First-principles data

crystal  symmetry  system  functional  heat of formation [eV atom⁻¹]  measured
chalcopyrite silver indium selenide  -  NSP calculation  r2SCAN+rVV10  -0.50  AgInSe2 (I-42d): formation enthalpy -241.8 kJ/mol
monoclinic ordered ZnSnSb1.5P0.5  C2  -  r2SCAN+rVV10  -0.11  -
Cd2Ge7O16  P-4b2  -  HSE06  -1.62  -
trigonal BiSb2Se3  P-3m1  -  r2SCAN+rVV10  -0.29  -